Crystal	System	Method	Remark	Ga 2p core-level shift (CLS) from the mean Ga binding energy in the pristine film [eV]
underdense amorphous InGaZnO4 of density 5.53 g/cm³	Ga atom (with a share of the trapped electrons; neighbours O at 1.81, 1.83 and 1.97 Å; nearest metal Ga at 2.46 Å; 2.46 Å from the defect) at interstitial H (charge -1; as a hydroxyl; nearest metals Zn at 2.4 Å, Ga at 2.5 Å, In at 2.5 Å, In at 2.8 Å and Ga at 3.2 Å)	LAK ΔSCF on r2SCAN geometries	not checked against measurements; a learned potential made the glass; metals trap two of the electrons, and in HSE06 such forms are almost never as stable as charge +1; includes a lasting rearrangement of the glass; without the cell's charged background, about 0.2 eV higher per unit of positive charge	-0.29